First-principles data

- amorphous oxide of In and Ga in the atomic ratio 2:1, In atom (bonded to 6 O at 2.14 to 2.46 Å), undefected host, quenched structure no. 6: r2SCAN with semicore states (remark: such values missed their lab check, which had only other elements; a learned potential made the glass) quadrupole coupling C_Q of ¹¹⁵In -194 MHz
- amorphous indium gallium zinc oxide with an atomic ratio of In:Ga:Zn = 3:2:1, In atom (bonded to 6 O at 2.08 to 2.65 Å), undefected host, quenched structure no. 6: LAK on r2SCAN geometries (remark: such values missed their lab check, which had only other elements; a learned potential made the glass; the sign means little, as η is near 1) quadrupole coupling C_Q of ¹¹⁵In 138 MHz
- InGaZnO4 in the amorphous state, In atom (bonded to 5 O; 3.04 Å from the defect) at an O vacancy with one H 2.3 Å away (charge +1; as H on metal; the missing O was bonded to 1 In, 1 Ga and 2 Zn; the metals nearest to the vacant site are Ga at 2.0 Å, Zn at 2.2 Å, Zn at 2.4 Å, In at 3.0 Å and Ga at 3.1 Å): HSE06 on r2SCAN geometries (remark: such values missed their lab check, which had only other elements; a learned potential made the glass) quadrupole coupling C_Q of ¹¹⁵In -194 MHz
- In2O3 in the amorphous state, In atom (bonded to 6 O; 2.48 Å from the defect) at an O vacancy holding one H (charge +1; as H on metal; the missing O was bonded to 4 In; nearest metals In at 2.0 Å, In at 2.4 Å, In at 2.5 Å, In at 2.6 Å and In at 3.4 Å): LAK on r2SCAN geometries (remark: such values missed their lab check, which had only other elements; a learned potential made the glass) quadrupole coupling C_Q of ¹¹⁵In 319 MHz
- amorphous In-Ga-Zn oxide (In:Ga:Zn = 10:1:1), In atom (bonded to 5 O; 3.83 Å from the defect) at interstitial H (charge -1; as H on metal; nearest metals Ga at 1.6 Å, In at 2.9 Å, In at 3.1 Å, Zn at 3.2 Å and In at 3.3 Å): r2SCAN meta-GGA (remark: such values missed their lab check, which had only other elements; a learned potential made the glass; the structure isn't a minimum in HSE06; usually not the lowest form at this charge; the sign means little, as η is near 1) quadrupole coupling C_Q of ¹¹⁵In -91 MHz, field-gradient asymmetry η 0.92
- amorphous In-Ga-Zn oxide (In:Ga:Zn = 4:1:1), In atom (bonded to 5 O; 3.70 Å from the defect) at an O vacancy holding two H (charge 0; as two H on metals; the missing O was bonded to 3 In; nearest metals In at 2.1 Å, In at 2.2 Å, In at 2.2 Å, In at 3.0 Å and In at 3.4 Å): LAK on r2SCAN geometries (remark: such values missed their lab check, which had only other elements; a learned potential made the glass) quadrupole coupling C_Q of ¹¹⁵In 254 MHz
- amorphous indium gallium zinc oxide with an atomic ratio of In:Ga:Zn = 3:1:1, In atom (bonded to 6 O; 3.67 Å from the defect) at interstitial H (charge +1; as a hydroxyl; nearest metals In at 2.6 Å, In at 2.6 Å, In at 2.6 Å, Ga at 2.7 Å and In at 2.8 Å): HSE06 on r2SCAN geometries (remark: such values missed their lab check, which had only other elements; a learned potential made the glass; includes a lasting rearrangement of the glass) quadrupole coupling C_Q of ¹¹⁵In -160 MHz
- amorphous indium gallium zinc oxide with an atomic ratio of In:Ga:Zn = 1:3:6, In atom (bonded to 6 O at 2.12 to 2.24 Å), undefected host, quenched structure no. 5: LAK on r2SCAN geometries (remark: such values missed their lab check, which had only other elements; a learned potential made the glass) quadrupole coupling C_Q of ¹¹⁵In -96 MHz
- amorphous oxide of In and Ga in the atomic ratio 3:1, In atom (bonded to 7 O at 2.14 to 2.58 Å), undefected host, quenched structure no. 5: r2SCAN with semicore states (remark: such values missed their lab check, which had only other elements; a learned potential made the glass) quadrupole coupling C_Q of ¹¹⁵In -69 MHz
- amorphous indium gallium zinc oxide with an atomic ratio of In:Ga:Zn = 2:3:1, In atom (bonded to 6 O at 2.06 to 2.37 Å), undefected host, quenched structure no. 3: LAK on r2SCAN geometries (remark: such values missed their lab check, which had only other elements; a learned potential made the glass; the sign means little, as η is near 1) quadrupole coupling C_Q of ¹¹⁵In -207 MHz
- amorphous indium gallium zinc oxide with an atomic ratio of In:Ga:Zn = 2:1:2, In atom (bonded to 6 O at 2.04 to 2.30 Å), undefected host, quenched structure no. 5: r2SCAN with semicore states (remark: such values missed their lab check, which had only other elements; a learned potential made the glass) quadrupole coupling C_Q of ¹¹⁵In -145 MHz
- amorphous indium gallium zinc oxide with an atomic ratio of In:Ga:Zn = 5:1:6, In atom (bonded to 5 O; 3.80 Å from the defect) at interstitial H (charge -1; as H on metal; nearest metals Zn at 1.6 Å, In at 2.0 Å, Zn at 2.4 Å, Zn at 2.6 Å and Zn at 3.2 Å): r2SCAN meta-GGA (remark: such values missed their lab check, which had only other elements; a learned potential made the glass; usually not the lowest form at this charge; includes a lasting rearrangement of the glass) quadrupole coupling C_Q of ¹¹⁵In -234 MHz, field-gradient asymmetry η 0.29
- amorphous oxide of In and Zn in the atomic ratio 1:1, In atom (bonded to 6 O; 3.64 Å from the defect) at an O vacancy holding one H (charge +1; as H on metal; the missing O was bonded to 2 In and 2 Zn; nearest metals Zn at 1.9 Å, In at 2.1 Å, In at 2.2 Å, Zn at 2.3 Å and Zn at 3.0 Å): r2SCAN meta-GGA (remark: such values missed their lab check, which had only other elements; a learned potential made the glass) quadrupole coupling C_Q of ¹¹⁵In 145 MHz, field-gradient asymmetry η 0.54
- amorphous oxide of In and Zn in the atomic ratio 2:1, In atom (bonded to 5 O; 2.74 Å from the defect) at an O vacancy (charge 0; the missing O was bonded to 3 In and 1 Zn; nearest metals Zn at 1.8 Å, In at 1.8 Å, In at 2.5 Å, In at 2.7 Å and Zn at 3.8 Å): HSE06 on r2SCAN geometries (remark: such values missed their lab check, which had only other elements; a learned potential made the glass; the sign means little, as η is near 1) quadrupole coupling C_Q of ¹¹⁵In 305 MHz
- amorphous In-Ga-Zn oxide (In:Ga:Zn = 1:2:1), In atom (bonded to 6 O; 2.67 Å from the defect) at interstitial H (charge +1; as a hydroxyl; nearest metals Ga at 2.5 Å, In at 2.7 Å, In at 3.0 Å, Zn at 3.0 Å and Ga at 3.1 Å): r2SCAN meta-GGA (remark: such values missed their lab check, which had only other elements; a learned potential made the glass) quadrupole coupling C_Q of ¹¹⁵In 93 MHz, field-gradient asymmetry η 0.28
- amorphous indium gallium zinc oxide with an atomic ratio of In:Ga:Zn = 2:1:3, In atom (bonded to 6 O; 3.19 Å from the defect) at interstitial H (charge +1; as a hydroxyl; nearest metals Zn at 2.5 Å, Zn at 2.5 Å, Zn at 2.6 Å, In at 2.7 Å and In at 3.2 Å): LAK on r2SCAN geometries (remark: such values missed their lab check, which had only other elements; a learned potential made the glass; includes a lasting rearrangement of the glass) quadrupole coupling C_Q of ¹¹⁵In 261 MHz